Calculated properties

We ran r2SCAN on cubic Cs2KMgF6 (Fm-3m) and found that its mean Bader basin volume (Cs) is 34.1 Å³, its mean Bader basin volume (K) is 17.8 Å³, its mean Bader basin volume (Mg) is 4.4 Å³ and its mean Bader basin volume (F) is 16.1 Å³.